Simulation summary

ditellurium bromide (space group No. 62) by r2SCAN+rVV10 shifted to the HSE06 gap => long-wavelength refractive index 3.65, optical dielectric constant 13.3, optical constant n at 589 nm 4.73, birefringence in the long-wavelength limit 1.118, optical anisotropy Δn (589 nm) 0.530, E_onset (direct absorption, α = 1/μm) 0.94 eV
Zr-Mn-Fe compound Zr₂MnFe₃ (space group No. 194) by r²SCAN => net spin moment 1.22 Bohr magnetons per atom
cobalt gold antimonide CoAuSb₂ (space group No. 164) by r²SCAN => real part of the dielectric constant at a wavelength of 633 nm -2.2, imaginary relative permittivity (2nk) at 633 nm 21
FrZnVP₆O₁₈ (space group No. 1) by r2SCAN+U => effective DOS Nv (T = 300 K) 7.2e+20 cm^-3, spacing between the uppermost valence band and the next one of like spin 0.02 eV, magnitude of the VBM offset between spin channels 1.15 eV